Computed values

- hexagonal Ti3Ir2Ge3 (10-10) surface [P-62m], 6.1 Å film: SOGGA DOS within ~0.2 eV of EF 0.820 states/eV per atom